First-principles data

Calculations on the band of the torsion of OH bonded to Si (one mode per cell) at the reacting site after the step O-H* + Mo(NMe2)4 → O-Mo(NMe2)3* + HNMe2 on α-cristobalite SiO$_2$(101) with a single-silanol density of 4.9 nm⁻² (cell covering 1.6 square nanometres) with r2SCAN+rVV10 (remark: not checked against measurements; the product may have lower forms) yield an infrared intensity per cell for polarization perpendicular to the surface of 6.3 km/mol.